Calculated properties

Formula; System; Method; Result
second transition state in the aqueous cleavage of the Si-O bond of SiF3-OAs(OH)2 (a cluster model of arsenic-doped oxide) by F⁻; "3 further explicit waters, etchant at 1 mol/L, associative path; at this point: Si-O forms"; B3LYP-D4/C-PCM; "length of the Si–O bond to the leaving group 1.694 angstrom; magnitude of the imaginary vibrational frequency 89 cm-1; internuclear distance of the nascent Si–O bond 2.900 angstrom; angle between the forming bond and the leaving-group bond 76 deg"
first transition state in the aqueous cleavage of the Si-O bond of Si(OH)2F-OSi(OH)3 (a cluster model of SiO2) by acid hydrolysis with H3O⁺; "3 further explicit waters, etchant at 1 mol/L, associative path; at this point: Si-O forms"; B3LYP-D4/C-PCM; "length of the Si–O bond to the leaving group 1.622 angstrom; magnitude of the imaginary vibrational frequency 137 cm-1; internuclear distance of the nascent Si–O bond 2.218 angstrom; angle between the forming bond and the leaving-group bond 86 deg"
intermediate in the aqueous cleavage of the Si-O bond of Si(CH2SiH3)(OH)2-OSiH3 (a cluster model of a low-k film or a silane's monolayer) by acid hydrolysis with H3O⁺; "3 further explicit waters, etchant at 1 mol/L, associative path; at this point: adduct"; B3LYP-D4/C-PCM; length of the Si–O bond to the leaving group 1.956 angstrom
first intermediate in the aqueous cleavage of the Si-O bond of SiF3-OSi(NH2)3 (a cluster model of silicon oxynitride) by HF with H3O⁺; "3 further explicit waters, etchant at 1 mol/L, its parts already together, associative path; at this point: adduct"; B3LYP-D4/C-PCM; length of the Si–O bond to the leaving group 1.669 angstrom